{"compound": "TiTa2Si3C6", "space_group": "P3m1, trigonal", "system": "V_Si⁰ (site 1 of 3), 36-atom simulation cell, with respect to the elemental phases", "method": "HSE06 hybrid DFT", "remark": "doubtful: it includes the strain energy of another functional's geometry", "ΔEf [eV]": 6.53}
{"compound": "CoRu3Ni3", "space_group": "Imm2", "method": "DFT (PBEsol)", "cell volume per atom [Å³ per atom]": 11.8}
{"compound": "Hf3Sc2YC5N", "space_group": "P1, triclinic", "method": "TM", "remark": "doubtful: it includes the strain energy of another functional's geometry", "energy of mixing ΔE_mix (reference states: YSc2Hf3N6 and YSc2Hf3C6, both in space group C2/m) [meV per atom]": -35.90}
{"compound": "Ga (0 1 0)", "space_group": "Cmcm, orthorhombic", "system": "slab thickness = 8.0 Å", "method": "r2SCAN+D3(BJ)", "specific surface energy [J m⁻²]": 0.93, "measured": "Ga (Cmce): mean surface energy 0.77 J/m² (293 K)"}